Simulation summary

Compound; System; Functional; Mean H–Si distance (defect H to 2 Si neighbours) [Å]
β-Si3N4; vacancy–H defect pair (V_N–H_i), defect charge +2, Cs point symmetry; PBEsol at r²SCAN's lattice; 1.760